Simulation summary

Within DD-PBE0 on HSE06 geometries, Cl on Si's site in diamond cubic Si (Fd-3m) (charge +2, spin 1/2, about C2v symmetry, nucleus: Si with 3 Si at 2.33 to 2.35 Å and 1 Cl at 2.47 Å, 4.42 Å from the atom with the most spin, mean of 2 alike) is found to have a Voronoi spin population of the atom of 0.078 electrons.